First-principles data

Calculations on the gas-phase dissociation CHClBrI⁺ (rearranged) → CHBrI⁺ + Cl with ωB97M-V//ωB97X-D3(BJ) (remark: not checked against measurements) yield an E$_{diss}$ at 0 K of 1.55 eV. Calculations on gaseous NbI3 (name: niobium triiodide) with ωB97M-V//ωB97X-D3(BJ) yield an E(cation, optimized) − E(cation, neutral geometry) of -0.09 eV and an energy change of the anion on relaxation from the neutral geometry of -0.31 eV. Calculations on the reaction AlCl* + 2 F* → Al vacancy + AlF2Cl(g) at a top Al atom (originally bonded to 5 F) on α-AlF3(01-12) at its fivefold site (1.92 nm² cell) with r2SCAN+rVV10 (remark: not checked against measurements; a state may be metastable) yield an etch product desorption energy of 4.91 eV. With PW6B95-D3(BJ)//ωB97X-D3(BJ), we obtain for the product complex of the gas-phase abstraction Ru(dmpd)2 + OH → Ru(CH3C(CH2)CHC(CH2)CH2)(dmpd) + H2O (doublet; dmpd: 2,4-dimethylpentadienyl) (remark: not checked against measurements) a ΔH(298 K) relative to separated reactants of -117.3 kJ/mol. With r2SCAN on HSE06 geometries, we obtain for interstitial O in HfO2 (space group Pca21) (charge +1, spin 1/2, about C1 symmetry, nucleus: O with 1 O at 1.32 Å and 2 Hf at 2.14 to 2.19 Å, part of the defect and with the most spin) (remark: this charge is never the stable one; the electron may be partly the host's own; the sign means little, as η is near 1) a C$_Q$(¹⁷O) of -13.3 MHz. With harmonic transition-state theory on RPBE//rev-vdW-DF2, we obtain for the H-transfer step from adsorbed CH$_2$CCH to the Ru(10-11) surface, CH$_2$CCH* → CHCCH* + H* a log10(k$_f$/s⁻¹) at 200 °C of 10.2, a log10(k$_f$/s⁻¹) at 300 °C of 10.8, a log10(k$_f$/s⁻¹) at 400 °C of 11.1 and a log10(k$_{rev}$/s⁻¹) at 300 °C, per site at unit coverages of 6.4. Calculations on the gas-phase reaction e + As(OH)$_2$ → OH⁺ + As(OH) + 2e with r2SCAN-D4//ωB97X-D3(BJ) (remark: not checked against measurements) yield a thermochemical threshold at 0 K of 16.48 eV. Calculations on a surface O atom (bonded to Al, and to Mo of the adsorbate; 0.6 Å above the adsorbate-free surface's top heavy atom) beside the adsorbed product of the step O-MoF5* + H2O → O-MoF4(OH)* + HF (earlier: MoF6 binds at O-H and loses F as HF) on hydroxylated alpha-phase Al$_2$O$_3$ (0001) with 15.3 × 10¹⁴ bridging OH groups per cm² (surface coverage 0.73 nm⁻²) with r2SCAN ΔSCF on r2SCAN+rVV10 geometries (remark: its lab check passed, but had no case like this; the product may have lower forms) yield an initial-state contribution to the O 1s core-level shift relative to the substrate peak of 2.73 eV.